{"compound": "CrIrNi", "system": "thin film exposing the (010) face, thickness ≈ 8 Å, indices referred to the ordered cell, V substituted for the outermost Cr", "method": "DFT (LDA)", "calculated electronic band gap [eV]": 0.00}
{"compound": "HfSnSe2Te2", "space_group": "C2/m", "system": "(100)-oriented surface, 18.6 Å thin film", "method": "hybrid DFT (HSE06)", "calculated electronic band gap [eV]": 0.00}
{"compound": "TaRuB", "space_group": "Pmma", "method": "DFT (r2SCAN)", "mean density of states in a window of roughly ±0.4 eV centred on E_F [states/eV per atom]": 0.489}
{"compound": "Co2Pt3", "space_group": "I4/mmm", "system": "(110) surface, 3.8 Å film", "method": "DFT-PBEsol", "⟨d_NN⟩ [Å]": 2.473, "film thickness (nucleus to nucleus) [Å]": 1.896, "shortest interatomic distance [Å]": 2.448}
{"compound": "Ga4AlAs5", "space_group": "I-4m2", "system": "point defect Ga(Al)^0, calculated in a cell of 50 atoms", "method": "DFT (r2SCAN)", "average outward breathing displacement of the defect's nearest neighbours [Å]": 0.000, "maximum displacement of a host atom from its unrelaxed position [Å]": 0.003}
{"compound": "WRh3", "space_group": "P63/mmc", "system": "Si substituting for Rh, 1 in 18", "method": "SevenNet-0 (machine-learned potential)", "substitution energy E_sub [eV]": -0.66}
{"compound": "HfZrRu2Co8", "space_group": "P-4m2", "method": "DFT (r2SCAN)", "volume per atom [Å^3/atom]": 12.8}
{"compound": "Cd6S2SeTe3", "space_group": "P3m1", "method": "B3LYP", "calculated width of the largest electronic gap close to E_F [eV]": 1.194, "calculated electronic gap between occupied and empty levels [eV]": 1.194}
{"compound": "HgZnTe2", "space_group": "P63mc", "system": "point defect Ga(Zn), 1/8 substitution", "method": "DFT (r2SCAN)", "substitution energy E_sub [eV]": 1.00}
{"compound": "InGaAl3N5", "space_group": "Cm", "system": "point defect C(N) (next to 2 Al, 1 Ga and 1 In), 1/15 substitution", "method": "DFT (r2SCAN)", "calculated width of the largest electronic gap close to E_F [eV]": 1.715}
{"compound": "Sr3InO", "space_group": "P63/mmc", "system": "(10-10)-oriented surface, 12.6 Å thin film", "method": "DFT (r2SCAN)", "⟨d_NN⟩ [Å]": 2.744, "film thickness (nucleus to nucleus) [Å]": 10.44, "shortest interatomic distance [Å]": 2.524}
{"compound": "Ni2InBi", "space_group": "P-6m2", "system": "point defect Sn(Bi) (site 1 of 2), 1/9 substitution", "method": "DFT (r2SCAN)", "substitution energy E_sub [eV]": -0.63}
{"compound": "monoclinic Ba2TiO4", "system": "point defect Cs(Ba) (6-fold site), 1/8 substitution", "method": "optB88-vdW", "calculated width of the largest electronic gap close to E_F [eV]": 3.559, "calculated electronic gap between occupied and empty levels [eV]": 0.607}
{"compound": "Ta3Ga2N", "space_group": "P4132", "system": "P substituting for N, 12.5% P", "method": "DFT (r2SCAN)", "remark": "doubtful: the average over energy may be far from the value at the Fermi level itself, and can even change the other way", "mean density of states in a window of roughly ±0.4 eV centred on E_F [states/eV per atom]": 0.393}
{"compound": "Ba3FeTa2O9", "space_group": "P-3m1", "system": "point defect V(O)^0 (next to 2 Ta), pure-element reservoirs, 30-atom supercell", "method": "DFT (r2SCAN)", "remark": "doubtful: the reference from which the result counts may be unsound", "ΔE_f [eV]": 6.56}
{"compound": "CoNiInSb", "space_group": "Pmma", "method": "hybrid DFT (HSE06)", "mean density of states in a window of roughly ±0.4 eV centred on E_F [states/eV per atom]": 0.351, "spin polarisation near the Fermi level [%]": 4.29, "largest local magnetic moment (spin contribution) [μB]": 1.686}
{"compound": "Ca3Mn2O7", "space_group": "Cmc21", "system": "point defect Al(Mn), Al doping level: 25%", "method": "r2SCAN+rVV10", "remark": "not the ground state", "total spin magnetic moment of the cell [μB]": 8, "largest local magnetic moment (spin contribution) [μB]": 2.549}
{"compound": "Ba2PbB6O12", "space_group": "R-3", "system": "point defect Pb(i)^0, calculated in a cell of 42 atoms", "method": "hybrid DFT (HSE06)", "calculated width of the largest electronic gap close to E_F [eV]": 1.477, "calculated electronic gap between occupied and empty levels [eV]": 1.477}
{"compound": "In3GaAl4P8", "space_group": "Pm", "system": "point defect V(P)^0 (site 3 of 8), pure-element reservoirs, 32-atom supercell", "method": "DFT-PBEsol", "remark": "doubtful", "ΔE_f [eV]": 2.95}
{"compound": "VMo2CrN4", "space_group": "P-6m2", "method": "hybrid DFT (HSE06)", "calculated electronic band gap [eV]": 0.00}
{"compound": "CsCl-type OsAl", "system": "(110)-oriented surface, 12.7 Å thin film", "method": "DFT-PBEsol", "electron work function [eV]": 5.02}
{"compound": "Ti2TaNb8", "system": "thin film exposing the (001) face, thickness ≈ 12 Å, indices referred to the ordered cell, Zr substituted for the outermost Nb", "method": "DFT-PBEsol", "calculated electronic band gap [eV]": 0.00}
{"compound": "ScTiIr", "space_group": "Pnma", "method": "MACE-MPA-0 (machine-learned potential)", "bulk elastic modulus [GPa]": 128}
{"compound": "Ni2InSn3", "space_group": "Pn-3m", "method": "SevenNet-l3i5 (machine-learned potential)", "G_Hill [GPa]": 20.41, "Hill Young's modulus E_H [GPa]": 56.26, "highest phonon frequency at q = 0 for the cell used in the calculation [cm-1]": 146.7, "ΔH_mix relative to NiSn2 (Fm-3m) and NiIn2 (Fm-3m) [meV per atom]": -28.82, "polycrystalline Poisson's ratio ν (Hill average)": 0.379, "speed of sound (longitudinal, polycrystalline) [km s⁻¹]": 3.628}
{"compound": "Sc2SnS4", "space_group": "P4/mmm", "system": "point defect N(S) (next to 4 Sc and 2 Sn), N doping level: 25%", "method": "optB88-vdW", "mean density of states in a window of roughly ±0.4 eV centred on E_F [states/eV per atom]": 0.128}
{"compound": "MgRh3In2", "space_group": "Cmmm", "method": "DFT-PBEsol", "volume per atom [Å^3/atom]": 15.7}
{"compound": "ScMnSi", "space_group": "P4/nmm", "system": "(100)-oriented surface, 5.6 Å thin film", "method": "DFT (r2SCAN)", "remark": "doubtful: it includes the strain energy of another functional's geometry", "surface energy [J m-2]": 1.96}
{"compound": "WCo", "space_group": "R-3m", "system": "(11-20) surface, 8.0 Å film", "method": "hybrid DFT (HSE06)", "calculated electronic band gap [eV]": 0.00}
{"compound": "ZrTiS2Se2", "space_group": "P2/m", "system": "free-standing 2D crystal, thickness of 2 layers", "method": "r2SCAN+D3(BJ)", "⟨d_NN⟩ [Å]": 2.509, "thickness d from the bottommost to the topmost atom [Å]": 9.218, "mean interlayer d-spacing [Å]": 5.988}
{"compound": "Sc3Ru2Al", "space_group": "P4/mmm", "system": "(110) surface, 4.6 Å film", "method": "DFT-PBEsol", "surface energy [J m-2]": 1.78}
{"compound": "Ag3Cu2", "space_group": "P4mm", "system": "(110)-oriented surface, 8.1 Å thin film", "method": "DFT-PBEsol", "surface energy [J m-2]": 1.28}
{"compound": "PtTeSeS3", "space_group": "P-1", "method": "AK13", "m_h* (harmonic average over directions) [m₀]": 1.056}